TlAgI2 (#140) by DD-RSH-CAM with spin-orbit coupling → calculated E_g 2.05 eV